Computed values

r2SCAN+rVV10 run on AgCs₂SbSe₄ (P-1) finished: net moment = 0.0 μB per atom